First-principles data

monolayer GaSe-type AlTe on a polar α-In₂Se₃-type In₂S₃ monolayer, 1×1 on 1×1 cells, the polar layer strained to fit, as the polar layer's dipole switches from away from GaSe-type AlTe to toward it by optB86b-vdW (remark: not checked against measurements; rough, as the gap is nearly or fully closed) => change in the vacuum-to-vacuum electrostatic potential difference, Δ(φ_above − φ_below) 2.094 V, change in the mean electrostatic potential at GaSe-type AlTe's atoms relative to the polar layer's 0.864 V